When a (010) slab of LiSrAs [Pnma] (11.2 Å film) is calculated with sX-LDA, the electron affinity is 2.14 eV.
We ran PET-OMat-S (machine-learned potential) on Mg2CoCu3O6 [Pm] and found that its bulk modulus is 84 GPa.
We ran r²SCAN+rVV10 on a neutral Nb-on-K antisite in KNbO3 [Amm2] (30-atom cell) (remark: doubtful: this method may have relaxed the cell to another structure than the given one) and found that its net spin moment of the cell is 2 μB and its largest spin moment on one atom is 0.982 μB.
We ran r²SCAN on WAlO4 [Cmmm] and found that its lattice constant a is 6.342 Å, its lattice constant b is 6.644 Å and its lattice constant c is 2.830 Å.
We ran HSE06 on ordered KTa0.5Nb0.5O3 [Fm-3m] and found that its bulk modulus is 208 GPa.
We ran HSE06 on ordered Mg0.75Zn0.25Se [I-42m] and found that its volume is 25.5 Å³/atom.
When the neutral point defect O_i in Ba3FeSn2O9 [P-3m1] (30-atom cell) is calculated with GGA-PBEsol, the density of states within about 0.4 eV of the Fermi level is 0.117 states/eV per atom, the spin polarisation near the Fermi level is -16.26 %, the net spin moment of the cell is 8 μB and the largest spin moment on one atom is 3.005 μB.
When the neutral point defect Vac_Pb (site 3 of 3) in Pb3SnSSe3 [P1] (32-atom cell) is calculated with DD-r²SCANH, the calculated widest gap near the Fermi level is 0.580 eV and the calculated gap between filled and empty levels is 0.580 eV.
We ran AM05 on Sc4MoAl3 [Fmmm] and found that its calculated band gap is 0.00 eV.
When Mg3Zn3SeO5 [R32] is calculated with MACE-MPA-0+D3(BJ) (machine-learned potential), the volume is 13.1 Å³/atom.
When Pt6Ir4AlCo [Amm2] is calculated with GGA-PBEsol (remark: not the ground state), the calculated band gap is 0.00 eV.
We ran HSEsol+SOC on a slab cut parallel to the (100) plane of AuGeTe4 (about 10 Å thick (on the ordered crystal's own axes), with Se for the outermost Te) and found that its work function is 5.69 eV.
We ran rVV10 on a two-dimensional crystal of ZrVSe4 [P2/m] (2 layers) and found that its cleavage energy is 0.48 J/m2.
When the point defect Se_P in ZnSnPSb [I212121] (1 in 8) is calculated with optPBE-vdW, the substitution energy is -0.24 eV.
We ran LDA on the neutral point defect Li_i in ordered PbS0.375Se0.125Te0.5 [R-3m] (32-atom cell, from the pure elements) (remark: doubtful: it includes the strain energy of another functional's geometry) and found that its formation energy is -0.81 eV.
We ran r²SCAN on CdSnO3 (cadmium metastannate) [P21/m] and found that its lattice constant a is 5.833 Å, its lattice constant b is 3.253 Å and its lattice constant c is 8.340 Å.
We ran HSE06 on Na6AsPS8 [Pm] and found that its mean distance from As to its 4 nearest neighbours is 2.162 Å and its mean distance from P to its 4 nearest neighbours is 2.040 Å.
When a neutral Se vacancy (site 7 of 7) in HfSn4S3Se7 [P3m1] (45-atom cell) is calculated with rVV10, the calculated widest gap near the Fermi level is 0.207 eV and the calculated gap between filled and empty levels is 0.207 eV.
We ran SevenNet-l3i5 (machine-learned potential) on TiCu5 [F-43m] and found that its volume is 12.9 Å³/atom.
When Al4Te4BrClI2 [P1] is calculated with HSE06+D3, the electron effective mass is 0.38 m_e.
When the (110) surface of RuOsTe4 [P2/m] (12.8 Å film) is calculated with r²SCAN+SOC (remark: doubtful: it includes the strain energy of another functional's geometry), the surface energy is 0.83 J/m2.
When Au6AgIn3 [P21/m] is calculated with PET-OMAD-S (machine-learned potential) (remark: without LO-TO splitting), the highest zone-center phonon is 174 cm-1.
When a neutral F interstitial in Ba2La2CoTe2O12 [R-3] (38-atom cell) is calculated with r²SCAN, the largest shift of a host atom is 1.057 Å.
We ran PBEsol+DMFT on the point defect Mn_Mg in rocksaline MgMoN2 (25% Mn) and found that its largest lasting moment of a d shell in the paramagnet is 4.655 μB and its largest instantaneous moment of a d shell is 4.692 μB.
When the (11-20) surface of SrAu2Ga2Sn [P-3m1] (6.8 Å film) is calculated with GGA-PBEsol, the work function is 3.89 eV.
When the point defect Sn_Al (next to 4 As) in Al3BP2As2 [Pmm2] (1 in 12) is calculated with r²SCAN, the lattice constant a is 3.761 Å, the lattice constant b is 3.827 Å, the lattice constant c is 10.90 Å, the mean distance from the doped site to its 4 nearest neighbours is 2.564 Å and the change in volume per atom is 1.455 %.
When the point defect Pd_Cu (next to 6 Co and 6 Cu) in Co3Cu5 [R-3m] (20% Pd) is calculated with AM05, the density of states within about 0.4 eV of the Fermi level is 0.897 states/eV per atom, the spin polarisation near the Fermi level is -61.58 %, the net spin moment of the cell is 5.327 μB and the largest spin moment on one atom is 1.731 μB.
We ran MACE-MPA-0 (machine-learned potential) on Rh5NiAl4 [P4/mmm] and found that its shear modulus (Hill average) is 93.69 GPa, its Young's modulus (Hill average) is 242.9 GPa, its elastic constant C11 is 297.0 GPa, its elastic constant C12 is 149.0 GPa, its elastic constant C13 is 158.0 GPa and its elastic constant C33 is 267.5 GPa.
We ran GGA-PBEsol on ordered SrAu2Sn0.5Ge1.5 [P-4m2] and found that its density of states within about 0.4 eV of the Fermi level is 0.385 states/eV per atom.
We ran LDA on Cu2SnTe2S [Cc] (remark: doubtful: it includes the strain energy of another functional's geometry) and found that its energy of mixing from Cu2SnS3 and Cu2SnTe3 in the Cc structure is 9.556 meV/atom.
We ran HSE06 on the point defect Mn_Ge in hexagonal GST-147 (1 in 4) (remark: doubtful: it includes the strain energy of another functional's geometry) and found that its substitution energy is -1.26 eV.
When the neutral point defect Vac_In (site 3 of 5) in In5GaP2Sb4 [Cm] (24-atom cell) is calculated with r²SCAN, the density of states within about 0.4 eV of the Fermi level is 0.293 states/eV per atom.